Computed values

InIr2W (#123), Al_In, 1 in every 8 substituted
functional: r2SCAN
energy of substitution: -1.07 eV

InTi2 (#63), Mg_In, 1 in every 12 substituted
functional: r2SCAN
energy of substitution: 1.14 eV

Ir3CoCu2Al6 (Pmm2), Au substituting for Cu (14-fold site), 1 in 8
functional: r2SCAN
remark: doubtful: it includes the strain energy of another functional's geometry
energy of substitution: 0.16 eV

Al7P4As3 (#5), Se_P (site 2 of 2), 1 in every 8 substituted
functional: LDA
remark: doubtful: it includes the strain energy of another functional's geometry
energy of substitution: 0.53 eV

ordered Cd0.25Hg0.75Te (#115), In_Hg (site 2 of 2), 1 in every 12 substituted
functional: PET-OMAD-S+D3(BJ) (machine-learned potential)
energy of substitution: -0.34 eV

Cd4Hg3Te7 (C2), Se substituting for Te (site 5 of 7), 1 in 14
functional: PBEsol
energy of substitution: -0.30 eV

orthorhombic silicon(IV) selenide, vanadium substitutional on silicon, 1 in every 12 substituted
functional: r2SCAN+D3(BJ)-ATM
remark: doubtful: it includes the strain energy of another functional's geometry
energy of substitution: -0.35 eV

SnCdGeO4 (#26), Al_Ge, 1 in every 4 substituted
functional: r2SCAN
remark: doubtful: it includes the strain energy of another functional's geometry
energy of substitution: -3.37 eV